Simulation summary

Ru<sub>2</sub>IrCuAl<sub>4</sub> (space group Pmmm, orthorhombic), V<sub>Ir</sub><sup>×</sup>, pure-element reservoirs, 32-atom supercell / MACE-MPA-0 (machine-learned potential) / defect formation energy 1.82 eV
CeOS (space group P3m1, trigonal), V<sub>O</sub><sup>×</sup> (site 2 of 3), pure-element reservoirs, 36-atom supercell / r²SCAN (remark: doubtful: it includes the strain energy of another functional's geometry) / defect formation energy 4.74 eV
GaAl<sub>5</sub>As<sub>6</sub> (space group Cm, monoclinic), V<sub>As</sub><sup>×</sup> (site 4 of 6), pure-element reservoirs, 36-atom supercell / PET-OMat-S (machine-learned potential) / defect formation energy 3.38 eV
skutterudite cobalt triantimonide, V<sub>Sb</sub><sup>×</sup>, Sb-rich limit, 32-atom supercell / GGA-PBE / defect formation energy 2.80 eV